Computed values

GaNb₅Sn₂ (I4/mcm, no. 140), crystal structure from r2SCAN; HSE06 + Boltzmann transport with a constant mean free path (remark: the same calculation in r2SCAN missed its lab check); Hall carrier concentration nH at 295 K (from the magnitude of the mean RH) 3.92 ×10²² cm⁻³; Hall mobility per nanometre of carrier mean free path (T = 295 K) 0.708 cm² V⁻¹ s⁻¹
GeLi₂Zn (P6₃/mmc, no. 194), crystal structure from r2SCAN; r2SCAN + spin-orbit coupling + Boltzmann transport with a constant mean free path (remark: the same calculation in r2SCAN missed its lab check; so anisotropic that a polycrystal's value can lie far from the mean); Hall carrier concentration nH at 295 K (from the magnitude of the mean RH) 0.884 ×10²² cm⁻³; Hall mobility per nanometre of carrier mean free path (T = 295 K) 1.37 cm² V⁻¹ s⁻¹
Mg₅Tl₂ (Ibam, no. 72), structure optimized with r2SCAN, axes chosen so that b > a > c; HSE06 + Boltzmann transport with a constant mean free path (remark: the same calculation in r2SCAN missed its lab check); Hall carrier concentration nH at 295 K (from the magnitude of the mean RH) 7.41 ×10²² cm⁻³; Hall mobility per nanometre of carrier mean free path (T = 295 K) 0.516 cm² V⁻¹ s⁻¹
Zr5AgIn3 (P63/mcm), r2SCAN structure; PBEsol + Boltzmann transport with a constant mean free path (remark: the same calculation in r2SCAN missed its lab check; so anisotropic that a polycrystal's value can lie far from the mean); Hall carrier concentration nH at 295 K (from the magnitude of the mean RH) 3.42 ×10²² cm⁻³; Hall mobility per nanometre of carrier mean free path (T = 295 K) 1.03 cm² V⁻¹ s⁻¹
Heusler CuRh₂Sn, crystal structure from r2SCAN; HSE06 + Boltzmann transport with a constant mean free path (remark: the same calculation in r2SCAN missed its lab check); Hall carrier concentration nH at 295 K (from the magnitude of the mean RH) 1.52 ×10²² cm⁻³; Hall mobility per nanometre of carrier mean free path (T = 295 K) 3.15 cm² V⁻¹ s⁻¹
Al₂Ge₂Sr₃ (Immm, no. 71), relaxed using the r2SCAN functional, a the shortest axis and c the longest; LAK + Boltzmann transport with a constant mean free path (remark: the same calculation in r2SCAN missed its lab check; so anisotropic that a polycrystal's value can lie far from the mean); Hall carrier concentration nH at 295 K (from the magnitude of the mean RH) 4.86 ×10²² cm⁻³; Hall mobility per nanometre of carrier mean free path (T = 295 K) 0.287 cm² V⁻¹ s⁻¹
Al₂Sr (Imma, no. 74), r²SCAN meta-GGA geometry, axes labelled b, c, a from longest to shortest; r2SCAN + spin-orbit coupling + Boltzmann transport with a constant mean free path (remark: the same calculation in r2SCAN missed its lab check; so anisotropic that a polycrystal's value can lie far from the mean); Hall carrier concentration nH at 295 K (from the magnitude of the mean RH) 1.59 ×10²² cm⁻³; Hall mobility per nanometre of carrier mean free path (T = 295 K) 0.733 cm² V⁻¹ s⁻¹
La₃Ni₃Zn (Cmcm, no. 63), relaxed using the r2SCAN functional, a the shortest axis and c the longest; PBEsol + Boltzmann transport with a constant mean free path (remark: the same calculation in r2SCAN missed its lab check); Hall carrier concentration nH at 295 K (from the magnitude of the mean RH) 3.04 ×10²² cm⁻³; Hall mobility per nanometre of carrier mean free path (T = 295 K) 1.04 cm² V⁻¹ s⁻¹